DFT (r2SCAN) run on oxygen interstitial defect in a-In-Ga-O, In/Ga = 2/1, charge -2, as an oxide ion, with O bonded to In at 2.06 Å, In at 2.10 Å, In at 2.11 Å (remark: a learned potential made the glass) finished: highest local vibrational mode frequency of the defect (harmonic, frozen host) = 574 1/cm, Bader charge of that O = -1.27 e
DFT (r2SCAN) run on amorphous indium gallium zinc oxide (In:Ga:Zn = 1:4:1 in atomic ratio) with interstitial oxygen, charge -2, as an oxide ion, with O bonded to Ga at 1.84 Å, Ga at 1.96 Å, In at 2.06 Å (remark: a learned potential made the glass) finished: highest local vibrational mode frequency of the defect (harmonic, frozen host) = 624 1/cm, Bader charge of that O = -1.30 e